{"compound": "HCO(ads) on (CH3)3CN-precovered Mo(110) with a (CH3)3CN areal density of 1.7 × 10^14 cm⁻²", "system": "1.75 nm² cell", "method": "optB88-vdW//rev-vdW-DF2", "remark": "the same calculation in rev-vdW-DF2 missed its lab check on clean surfaces", "ΔEf (vs. CH4(g), H2O(g), H2(g)) [eV]": 0.08}
{"compound": "single Mo adatom on a free-standing pristine 1H-MoSe2 monolayer", "system": "at the transition state for passing through", "method": "r²SCAN+rVV10", "absolute out-of-plane displacement from the sheet mid-plane [Å]": 2.29, "Bader partial charge of molybdenum [e]": 0.72, "μ_Mo (Hirshfeld) [Bohr magnetons]": 1.46, "N↑ − N↓ [Bohr magnetons]": 2, "shortest Mo–Se interatomic distance [Å]": 2.38, "minimum Mo-Mo distance [Å]": 2.44}
{"compound": "2-atom Pt nanocluster on ML h-BN", "system": "lowest form found, unreacted with the surface", "method": "HSE06+D3(BJ)//r²SCAN+rVV10", "remark": "the same calculation in r2SCAN+rVV10 missed its lab check", "average adatom–adatom binding energy per atom of the cluster, isolated-adatom reference (positive = attractive) [eV]": 0.59, "energy cost of splitting off one atom as an isolated adatom [eV]": 1.17, "binding energy per atom relative to free atoms (positive = bound) [eV]": 2.08}
{"compound": "amorphous form of InGaZnO4", "system": "In atom (bonded to 6 O at 2.07 to 2.35 Å), defect-free, quenched sample 7", "method": "HSE06 on r²SCAN geometries", "remark": "such values missed their lab check, which had only other elements; a learned potential made the glass", "¹¹⁵In C_Q [MHz]": -285}
{"compound": "a-GaZnO (Ga:Zn = 2:1)", "system": "Ga atom (neighbours O at 1.79, 1.85, 1.88 and 1.90 Å; nearest metal Zn at 3.05 Å; 7.38 Å from the defect) at an O vacancy holding one H (charge 0; as H on metal; the missing O was bonded to 2 Ga and 2 Zn; nearest metals Zn at 1.7 Å, Ga at 2.1 Å, Zn at 2.4 Å, Ga at 2.5 Å and Ga at 3.5 Å)", "method": "LAK on r²SCAN geometries", "remark": "a learned potential made the glass; this form is never the stable one in HSE06", "s contribution to the local spin moment in the PAW sphere [electrons]": 0.005, "spin-up minus spin-down p occupancy of the atom's PAW sphere [electrons]": 0.004, "d-projected spin population within the atomic PAW sphere [electrons]": 0.002}
{"compound": "gaseous CFClI⁺", "system": "singlet, cation of: chlorofluoroiodomethyl radical", "method": "ωB97X-D3(BJ)", "vibrational wavenumber in the harmonic approximation (mode 1 out of 6, lowest first) [cm⁻¹]": 231, "vibrational wavenumber in the harmonic approximation (mode 2 out of 6, lowest first) [cm⁻¹]": 343, "vibrational wavenumber in the harmonic approximation (mode 3 out of 6, lowest first) [cm⁻¹]": 523, "vibrational wavenumber in the harmonic approximation (mode 4 out of 6, lowest first) [cm⁻¹]": 558, "vibrational wavenumber in the harmonic approximation (mode 5 out of 6, lowest first) [cm⁻¹]": 1074, "vibrational wavenumber in the harmonic approximation (mode 6 out of 6, lowest first) [cm⁻¹]": 1366}
{"compound": "otherwise H-covered Si(001)-2×1", "system": "reaction BCl3(g) → BCl2* + Cl* (dissociative adsorption) at the two atoms of one dimer (bare Ge and bare Ge), 2.36 nm² cell", "method": "r²SCAN+rVV10", "new B-Ge bond length in the product [Å]": 2.05, "new Cl-Ge bond length in the product [Å]": 2.20}
{"compound": "hydroxylated monoclinic HfO2(001), with 7.6 bridging OH per nm², after replacing 5.7 OH per nm² by F", "system": "removal of one surface atom as HfF4(g), 1.05 nm² cell", "method": "HSE06//r²SCAN+rVV10", "remark": "not checked against measurements; an upper bound", "ΔE_removal at the most favorable site found, with any ligands drawn from the surface [eV]": 4.97}
{"compound": "H transfer from adsorbed C2H5 to the Mo/Si-terminated tetragonal MoSi2(110) surface to give CH3CH* and H*", "method": "r²SCAN+rVV10//rev-vdW-DF2", "remark": "the same calculation in rev-vdW-DF2 missed its lab check", "activation energy from the adsorbed reactant [eV]": 0.58}
{"compound": "adsorption system of C2H6 on hydroxylated TiO2(001) (anatase), 4.7 terminal OH nm^-2", "system": "coverage 0.78 per nm², intact", "method": "r²SCAN+rVV10", "remark": "the real surface's reconstruction is left out", "surface deformation energy [eV]": 0.01, "adsorbate distortion energy [eV]": 0.00, "interaction energy (E_int) of the distorted fragments, adsorbate and surface [eV]": -0.28, "non-local van der Waals contribution to the adsorption energy [eV]": -0.16}
{"compound": "RhH(CO)3 adsorbed on Rh(111)", "method": "r²SCAN+rVV10//rev-vdW-DF2", "remark": "the same calculation in rev-vdW-DF2 missed its lab check; the slab's lower magnetic state isn't used", "energy of formation from Rh(s), CH4(g), H2O(g) and H2(g) [eV]": 3.51}
{"compound": "bromellite (BeO)", "system": "Mg substitutional on Be (MgBe), charge -2", "method": "r²SCAN", "minimum principal value of the onsite force-constant tensor Φii of the magnesium atom [eV/Å²]": 17.2, "on-site IFC of Mg (intermediate axis) [eV/Å²]": 19.3, "on-site spring constant k_max of magnesium in the direction of greatest stiffness [eV/Å²]": 26.7}
{"compound": "Si-O bond cleavage in Si(OH)2F-OH by HF2⁻ in aqueous solution", "system": "3 further explicit waters, etchant at 1 mol/L, associative path", "method": "ωB97M-V/SMD//B3LYP-D4", "remark": "this method missed its lab check", "gas-phase electronic energy term in the Gibbs free energy barrier ΔG‡ at 25 °C [kJ/mol]": -105.1, "implicit-solvent correction to the activation free energy at 25 °C [kJ/mol]": 67.5, "ZPE correction to the activation free energy at 25 °C [kJ/mol]": 12.6, "thermal enthalpy part of the Gibbs energy barrier at 25 °C [kJ/mol]": -3.0, "−TΔS‡ at 25 °C [kJ/mol]": 57.3}
{"compound": "amorphous In-Ga-Zn oxide (In:Ga:Zn = 1:1:2)", "system": "Zn atom (bonded to 4 O at 1.93 to 2.04 Å), defect-free, quenched sample 6", "method": "LAK on r²SCAN geometries", "remark": "such values missed their lab check; a learned potential made the glass", "⁶⁷Zn quadrupole coupling constant (C_Q) [MHz]": 14.4}
{"compound": "clean AlN(10-10)", "system": "surface Al atom (bonded to 4 N, and to Al of the adsorbate; 1.1 Å below the adsorbate-free surface's top heavy atom) beside reacted AlCl3 (split into AlCl2 (on Al and N) and Cl (on Al)), coverage 1.08 per nm²", "method": "r²SCAN ΔSCF on r²SCAN+rVV10 geometries", "remark": "its lab check passed, but had no case like this; other products may be lower", "Al 2p3/2 CLS relative to the substrate component [eV]": 0.29, "Al 2p3/2 CLS in the initial-state approximation, relative to the substrate peak [eV]": 0.24, "screening component of the substrate-referenced aluminum 2p3/2 binding-energy shift [eV]": 0.05}
{"compound": "CuAu-ordered GaAlAs2", "space_group": "P-4m2", "system": "Ru on Ga's site, an ordered alloy", "method": "HSE", "remark": "less sure for a partly filled d or f shell", "E(0/+) - E_VBM [eV]": 0.78, "E_CBM - E(0/+) [eV]": 1.07, "E(-/0) - E_VBM [eV]": 1.24, "E_CBM - E(-/0) [eV]": 0.60}
{"compound": "oxygen vacancy (V_O) close to the interface between amorphous SiO2 and amorphous InGaZnO4", "system": "6.4 Å into the amorphous InGaZnO4 from interface 1, total charge +1, reaction: H in the O vacancy → the vacancy + H on a nearby anion", "method": "r²SCAN", "remark": "one path at one site in one model; not checked against measurements", "activation barrier in the forward direction [eV]": 1.09, "activation energy of the reverse reaction [eV]": 0.92, "reaction energy [eV]": 0.18}
{"compound": "CH2NC(CH3)NC adsorbed on the Co (0001) facet", "method": "rev-vdW-DF2", "adsorbate net charge from Bader charge analysis [e]": -0.97, "ΔΦ_ads at an area of 0.85 nm² per adsorbate [eV]": -0.94, "harmonic ν_max of the adsorbate [cm⁻¹]": 3064}
{"compound": "polar orthorhombic (Pca21) HfO2 with Ti on 6.25% of the cation sites", "system": "(111) film at +3% biaxial strain, one quasi-random Hf30Ti2O64 cell", "method": "r²SCAN+rVV10", "volume per cation [Å³]": 34.05, "mean displacement of the anions along the polar axis from the cubic fluorite positions [Å]": 0.218, "mean in-plane stress (tensile positive) [GPa]": 7.5}
{"compound": "indium phosphide (InP)", "system": "Cd–O complex (CdIn–OP), charge 0, C3v symmetry, local vibrational mode: the 2nd highest of 2, in a phonon gap", "method": "r²SCAN", "remark": "its lab check passed, but had no case like this; the structure may be metastable in r2SCAN", "harm. freq. [cm⁻¹]": 227, "ω_harm (64-site cell, 1 k-point) [cm⁻¹]": 237, "harmonic wavenumber after ¹⁶O → ¹⁸O isotopic substitution of the defect's oxygen [cm⁻¹]": 217}
{"compound": "the aqueous oxidation of the Si-Si bond of SiH2(OH)-SiH2SiH3 (a cluster model of silicon) by HO2⁻", "system": "3 further explicit waters, etchant at 1 mol/L, multistep oxidation", "method": "B3LYP-D4/C-PCM", "remark": "this method missed its lab check", "ΔG at 25 °C from the lower to the upper of the two points defining the ωB97M-V barrier [kJ/mol]": 35.2}
{"compound": "polar orthorhombic (Pca21) Hf0.5Zr0.5O2", "system": "(001) film at +3% biaxial strain, one quasi-random Hf16Zr16O64 cell, single domain, axis 1 the long one and 3 along the polarization as counted from fluorite", "method": "r²SCAN", "remark": "not checked against measurements", "C11 [GPa]": 87, "C22 [GPa]": 341, "C33 [GPa]": 333, "C23 [GPa]": 92, "C13 [GPa]": 14, "C12 [GPa]": 0.0}
{"compound": "a-InGaO (In:Ga = 1:1)", "system": "O atom (bonded to 1 In and 2 Ga at 1.84 to 2.19 Å), defect-free, quenched sample 3", "method": "r²SCAN with semicore states", "remark": "such values missed their lab check; a learned potential made the glass", "¹⁷O quadrupolar coupling constant C_Q [MHz]": 5.02}
{"compound": "Au_3/MgO(100) (clean surface)", "system": "unreacted with the surface", "method": "GGA-PBEsol", "remark": "the same calculation in r2SCAN+rVV10 missed its lab check; the flat form isn't level", "energy of the heaped or upright form less the flat-lying form [eV]": -0.32}